tetragonal Rh2ZnGe [#123], (110) surface, d_slab = 6.4 Å by r2SCAN+D3(BJ)-ATM → surface formation energy 1.49 J m⁻²
tetragonal Sc5RhAg4 [#123], (101) surface, d_slab = 13.0 Å by optB88-vdW (remark: doubtful: it includes the strain energy of another functional's geometry) → surface formation energy 1.46 J m⁻²
hexagonal La2Pd3Zn6 [#189], (10-10) surface, d_slab = 19.8 Å by PET-OMat-S (machine-learned potential) → surface formation energy 0.90 J m⁻²
AgAl5 [P-3m1], (10-10) surface, 7.4 Å film by r2SCAN+SOC → surface formation energy 0.93 J m⁻²